DFT results

SiH2Cl2 on the (2×2) reconstruction of GaAs(100) with mixed As-S dimers on top, molecular adsorption, coverage 0.78 nm⁻² by r2SCAN+rVV10 => shortest nonbonded distance from adsorbate Cl to surface As 3.64 Å, largest change in Si-Cl bond length on adsorption 0.012 Å, largest change in Si-H bond length on adsorption -0.004 Å